Task: estimate the DFT-HSE06 result for a Si vacancy with added H near the interface of nitrided SiO2 on 4H-SiC(11-20) (2.2 Å into the 4H-SiC from interface 1) (remark: one site in one model; the passivant doesn't stay bonded at the defect; the defect moves or rebonds away from this site; includes a wider rearrangement of the stack; its rebonding leaves an atom further out short of a bond; its depth differs with its charge; this method missed its lab check).
Answer: thermodynamic charge-state transition energy (+3/+2) measured from the valence band top of 4H-SiC 0.84 eV